First-principles data

crystal & space group & measured & theory & remark & heat of formation [eV/atom] \\
\hline
GaPdLi$_2$ & F$\bar{4}$3m & - & r²SCAN & - & -0.5 \\
Al$_8$AuPt$_3$ & Pm$\bar{3}$m & - & rMS-RPBEl & - & -0.8 \\
Cu$_3$ZrS$_4$ & I$\bar{4}$2m & - & r²SCAN & - & -0.8 \\
Cs2ZnTiTe4 & I-42m & - & PET-OMat-S (machine-learned potential) & - & -0.8 \\
AgIrBa$_2$C & P4/mmm & - & DFT-LDA & - & -0.1 \\
NiAlF$_6$ & R$\bar{3}$ & - & GGA-PBEsol & - & -2.5 \\
Pb$_2$Zn$_4$Se$_4$TeS & Cm & - & HSE & - & -0.6 \\
In$_4$ScLu$_3$ & I4/mmm & - & PET-MAD-S 1.6 (machine-learned potential) & - & -0.5 \\
Pt$_3$SnSe$_8$ & C2/m & - & DFT-LDA & doubtful: it includes the strain energy of another functional's geometry & -0.4 \\
SnNiZr$_4$ & I422 & - & HSE & doubtful: it includes the strain energy of another functional's geometry & -0.3 \\
Al$_3$In$_2$AuSc$_3$ & P$\bar{6}$2m & - & r²SCAN & - & -0.6 \\
Pb3Ge2Si & Imm2 & - & HSE & doubtful: it includes the strain energy of another functional's geometry & 0.3 \\
Cd$_2$AsI & I$\bar{4}$2d & - & DFT-LDA & - & -0.4 \\
AlB2-type ZrB2 & P6/mmm & formation enthalpy = -78 kcal/mol (C32, 298 K) & MS2 & doubtful: it includes the strain energy of another functional's geometry & -1.0 \\
Sc$_2$Se$_2$O$_6$ClF & Pm & - & r²SCAN+D3(BJ) & doubtful: it includes the strain energy of another functional's geometry & -2.2 \\
KNaO6At2 & R3 & - & HSE & - & -0.9 \\